Computed values

r²SCAN predicts that As3CsHgO6 in No. 146 has a density of 4.920 g/cm³, a mean distance to the nearest neighbour of 1.905 Å and a lattice constant c of 7.964 Å.
PBEsol predicts that HgMgTe2 in No. 160 has a density of 5.865 g/cm³, a mean distance to the nearest neighbour of 2.798 Å, a lattice constant a of 4.598 Å, a lattice constant c of 22.28 Å and a mean distance from the Hg site to its 4 nearest neighbours of 2.821 Å.
PBE predicts that Al3Co2Mn3 in No. 187 has a density of 5.562 g/cm³, a mean distance to the nearest neighbour of 2.407 Å, a lattice constant a of 4.082 Å, a lattice constant c of 7.521 Å and a mean distance from the Co site to its 11 nearest neighbours of 2.559 Å.
PBE+D3(BJ) predicts that Ba2Cl8PbSn in No. 99 has a density of 4.293 g/cm³, a mean distance to the nearest neighbour of 2.848 Å, a lattice constant a of 5.419 Å, a lattice constant c of 11.65 Å and a mean distance from the Cl site to its first shell of neighbours of 2.943 Å.
PBEsol predicts that LiO2Sc in No. 166 has a density of 3.473 g/cm³, a mean distance to the nearest neighbour of 2.132 Å, a lattice constant a of 3.087 Å, a lattice constant c of 14.59 Å and a mean distance from the Sc site to its 6 nearest neighbours of 2.106 Å.
PBE+D3(BJ) predicts that B6N5As in Amm2 has a density of 2.891 g/cm³, a mean distance to the nearest neighbour of 1.492 Å, a lattice constant a of 6.554 Å, a lattice constant b of 2.619 Å, a lattice constant c of 14.04 Å and a mean distance from the As site to its 3 nearest neighbours of 1.801 Å.
PBEsol gives Ge2O8TiZr in No. 25 a density of 5.119 g/cm³, a mean distance to the nearest neighbour of 1.885 Å, a lattice constant a of 3.055 Å, a lattice constant b of 3.671 Å, a lattice constant c of 11.93 Å and a mean distance from the Ge site to its 4 nearest neighbours of 1.883 Å.
PBEsol gives GePt2 in No. 62 a density of 16.79 g/cm³, a mean distance to the nearest neighbour of 2.450 Å, a lattice constant a of 6.716 Å, a lattice constant b of 3.390 Å, a lattice constant c of 8.040 Å and a mean distance from the Pt site to its 13 nearest neighbours of 2.891 Å.